{"compound": "TiPd5Si", "space_group": "P4/mmm", "system": "neutral palladium on the silicon site, 28-atom cell, chemical potentials of the pure elements", "method": "MACE-MPA-0 (machine-learned potential)", "E_form [eV]": 3.10}
{"compound": "CoAuAgSn2", "space_group": "P3m1", "system": "neutral cobalt vacancy, 30-atom cell, chemical potentials of the pure elements", "method": "MACE-MPA-0 (machine-learned potential)", "E_form [eV]": -0.95}
{"compound": "Sr5Cu2O8", "space_group": "I4/mmm", "system": "neutral Sr vacancy (site 2 of 2), 45-atom cell, from the pure elements", "method": "HSE06 hybrid DFT", "remark": "doubtful: it includes the strain energy of another functional's geometry", "E_form [eV]": 8.36}
{"compound": "FeCo2", "space_group": "R3m", "system": "neutral Co-on-Fe antisite (6-fold site), 24-atom cell, Fe-rich", "method": "PET-OMat-S (machine-learned potential)", "E_form [eV]": -0.11}